rhombohedral LuNaTe2 in R-3m
functional: PBEsol
lowest optical phonon at the zone centre (negative if imaginary): 94.52 cm⁻¹
mean electronic relative permittivity: 7.823
long-wavelength refractive index (mean over directions): 2.797
birefringence (extraordinary less ordinary index): -0.477

orthorhombic CdMg2Sc6Zn3 in Cmmm
functional: MGGAC
density of states within about 0.4 eV of the Fermi level: 0.728 states/eV per atom

tetragonal AuTa4 in I4/m, (110) plane strained biaxially by +2%
functional: PET-OMAD-S (machine-learned potential)
energy relative to the unstrained cell: 9.415 meV/atom
mean in-plane stress, positive in tension: 4.215 GPa

tetragonal Be4HgS5 in I-4m2, uniaxially strained by -3% along [110], zero transverse strain
functional: GAM
mean electronic relative permittivity: 5.719
long-wavelength refractive index (mean over directions): 2.392

trigonal AsGa4P3 in P3m1, +1% biaxial strain parallel to (11-20), zero out-of-plane strain
functional: PBEsol
energy relative to the unstrained cell: 2.532 meV/atom
mean in-plane stress, positive in tension: 1.918 GPa

rhombohedral PdPt2Sb2 in R-3m
functional: PET-OMat-S (machine-learned potential)
volume: 20.4 Å³ per atom

wurtzite beryllium monoxide, +1% axial strain in the [1-100] direction
functional: HSE06
calculated smallest direct gap: 9.498 eV
experiment: unstrained BeO (P63mc): band gap = 10.6 eV

tetragonal CuPd3Pt2 in P4/mmm
functional: vdW-DF2
density of states within about 0.4 eV of the Fermi level: 1.545 states/eV per atom

monoclinic AgGaZr in C2/m
functional: BEEF-vdW
energy of formation: -0.26 eV per atom

FeSi2 in P4/mmm
functional: HISS
lowest optical phonon at the zone centre (negative if imaginary): 241.1 cm⁻¹

tetragonal CuGa2LiSe4 in I-42m, +1% axial strain in the [100] direction
functional: HSE06
calculated smallest direct gap: 1.565 eV
energy relative to the unstrained cell: 0.307 meV/atom
uniaxial stress, positive in tension: 0.438 GPa

orthorhombic BaClSe in Immm
functional: PBEsol
lowest optical phonon at the zone centre (negative if imaginary): 29.80 cm⁻¹
mean electronic relative permittivity: 4.118
long-wavelength refractive index (mean over directions): 2.029

L12 CoNi3, (001) plane strained biaxially by +1.6%
functional: SOGGA
remark: without LO-TO splitting
top optical phonon: 295 cm⁻¹

tetragonal GeP2Sr in I-42d
functional: SevenNet-0+D3(BJ) (machine-learned potential)
remark: doubtful: it relaxed to a cell whose proportions differ from the given one's by over 8%
volume: 22.7 Å³ per atom

monoclinic Al2As4In3N in Cm
functional: PBEsol
density of states within about 0.4 eV of the Fermi level: 0.045 states/eV per atom
shear modulus (Hill average): 33.87 GPa
Young's modulus (Hill average): 87.63 GPa
highest zone-centre vibration of the computed cell: 654.6 cm⁻¹
energy of mixing from In5NAs4 and Al5NAs4 in the Imm2 structure: -5.220 meV/atom
Poisson's ratio (Hill average): 0.294

monoclinic Al2AsGaInP3 in Pm
functional: r2SCAN
mean distance from the P site to its 4 nearest neighbours: 2.428 Å